First-principles data

| formula | system | theory | remark | result |
|---|---|---|---|---|
| otherwise Br-covered Si(001)-2×1 | reaction SiH3CH3(g) → SiH2CH3* + H* (dissociative adsorption) at the two atoms of one dimer (bare Si and bare Si), 2.36 nm² cell | transition-state theory on HSE06-D3(BJ)//r2SCAN+rVV10 with a ωB97M-V cluster correction | r2SCAN+rVV10 missed its lab check on barriers | log10 of the rate constant of crossing the barrier in s⁻¹ (from the adsorbed state, 800 °C) 10.8; log10 of the rate constant of crossing the barrier in s⁻¹ (from the adsorbed state, 1000 °C) 11.1 |
| α-cristobalite SiO2(101) with 4.9 F per nm² | etch step (*O)3SiF + HF(g) + HF(g) → (*O)2SiF2 + *OH + HF(g) (HF breaking the Si-O back bond, with a second HF as the proton's relay), 1.63 nm² cell | transition-state theory on rev-vdW-DF2//r2SCAN+rVV10 | r2SCAN+rVV10 missed its lab check on barriers | log10 of the rate constant of crossing the barrier in s⁻¹ (from the adsorbed state, 25 °C) -2.1; log10 of the rate constant of crossing the barrier in s⁻¹ (from the adsorbed state, 250 °C) 3.5; log10 of the rate constant of crossing the barrier in s⁻¹ (from the adsorbed state, 600 °C) 6.3 |